Computed values

At the detailed balance with unit sticking on rev-vdW-DF2 level, RuCp2 adsorbed on Ru(0001) (remark: this method missed its lab check on binding energies) shows a log10 of the desorption rate constant in s⁻¹ (200 °C) of 4.0, a log10 of the desorption rate constant in s⁻¹ (300 °C) of 6.1 and a log10 of the desorption rate constant in s⁻¹ (400 °C) of 7.4. According to r2SCAN+rVV10, the band of the symmetric C-H stretch of CH3 bonded to N (the higher in wavenumber of 2 such; one mode per cell) at the reacting site after the step Hf(NEtMe)4 → Hf(NEtMe)3* + NEtMe* on bare α-quartz SiO2(0001), closed by siloxane bridges (1.4 nm² cell) (remark: such values missed their lab check in r2SCAN+rVV10; the product may have lower forms) has a harmonic wavenumber of 3055 cm-1, an anharmonic wavenumber (Morse estimate) of 2927 cm-1 and a harmonic wavenumber with D in place of H of 2201 cm-1. According to rev-vdW-DF2, the band of the Si-H stretch of SiH bonded to three Si (one mode per cell) at the reacting site before the step Si-H* + HfCl4 → Si-HfCl3* + HCl on Si(100)-(2×1), with one H on each dimer atom (1.2 nm² cell) (remark: not checked against measurements) has an infrared intensity (per cell, field normal to the surface) of 17 km/mol. According to rev-vdW-DF2, an ordered monolayer of the alcohol C4H10O (R-OH → RO* + H*, R = butyl, H* on a surface anion) on pristine anatase TiO2(101) (5.17 × 10¹⁴ molecules/cm², 2 per cell) (remark: protons moved, so the layer isn't quite the equation's product) has a number of gauche bonds in the tails of 0 per cell, a mean number of bonds to the surface of 1 per molecule and a mean bond length from the molecule's O to the surface's Ti of 2.06 Å. According to transition-state theory on HSE06-D3(BJ)//r2SCAN+rVV10, the reaction Ru(dmbd)(CO)2* + H2 → Ru(dmbd)(CO)2(H2) (which leaves the surface) on β-Si3N4(0001) with 6.0 OH and 6.0 NH per nm², carrying the product of Ru(dmbd)(CO)3 → Ru(dmbd)(CO)2* + CO (10 Pa gas pressure, 1.50 nm² cell) (remark: not checked against measurements; the saddle may be that of another motion; the slab has a lower form) has a Arrhenius activation energy of the reaction from the adsorbed state (250 °C) of 0.46 eV, a log10 of the rate constant of the reaction from the adsorbed state in s⁻¹ (250 °C) of 8.0, a log10 of the reverse rate constant in s⁻¹ (250 °C) of 7.4 and a log10 of the reaction probability per collision (250 °C) of -4.7. At the rev-vdW-DF2//r2SCAN+rVV10 level, the etch step *Al + *OH + HCl(g) → *Al-Cl + H2O(g) (HCl turning OH into H2O) on hydroxylated α-Al2O3(0001), with 15.3 bridging OH per nm² (1.37 nm² cell) (remark: not checked against measurements) shows an adsorption energy before reaction (negative if bound) of -0.45 eV and a reaction energy (from the separated reactants to the separated products) of 0.32 eV. According to TASK on r2SCAN geometries, InAs (F-43m) at a substitutional Be doping level of 2.8×10²⁰ cm⁻³ (In-site dopant fraction x = 1.56%) (periodically arranged neutral impurities, cell dimensions from r2SCAN+rVV10 for the undoped crystal, no spin-orbit interaction) (remark: the same calculation in HSE06 missed its lab check) has a calculated change in the band gap (undoped host with as many holes in jellium) of 0.006 eV, a rise of the absorption edge (undoped host with as many holes in jellium) of 0.251 eV, an optical effective mass (undoped host with as many holes in jellium) of 0.452 m_e and a unscreened plasma energy (undoped host with as many holes in jellium) of 0.920 eV. At the r2SCAN level, an O atom (bonded to 3 In, 1 Ga and 1 Zn; 2.63 Å from the defect) at interstitial H (charge -1; as H on metal; nearest metals Zn at 1.7 Å, In at 1.9 Å, Zn at 2.4 Å, In at 3.1 Å and Ga at 3.5 Å) in amorphous InGaZnO4 (remark: not checked against measurements; a learned potential made the glass; usually not the lowest form at this charge; without the cell's charged background, about 0.2 eV higher per unit of positive charge; with the core hole its sign may differ) shows an initial-state O 1s binding-energy shift (relative to its element's mean in the defect-free film) of -0.22 eV and an initial-state O 1s binding-energy shift (relative to the same atom without the defect) of -0.31 eV.